First-principles data

Formula	Space group	Method	Nearest neighbours (Ir–Ga) [Å]	Nearest neighbours (Ir–Sn) [Å]	Nearest neighbours (Sr–Ir) [Å]
Sr-Ir-Ga-Sn compound Sr2Ir4Ga3Sn	P-4m2	r2SCAN meta-GGA	2.51	2.60	3.27